Calculated properties

SiO$_{2}$(101) (α-cristobalite, 4.9 single silanols/nm²), band of the antisymmetric C-H stretch of CH3 bonded to C (4 modes per cell) at the reacting site after the step O-H* + Hf(MeCp)2Me(OMe) → O-Hf(MeCp)2Me* + MeOH, cell area 1.6 nm²
functional: r²SCAN+rVV10
remark: such values missed their lab check in r2SCAN+rVV10; the product may have lower forms
harmonic freq. (intensity-weighted avg.): 3092 1/cm
anharmonic frequency (Morse estimate): 2962 1/cm
harmonic wavenumber after deuteration (H → D): 2289 1/cm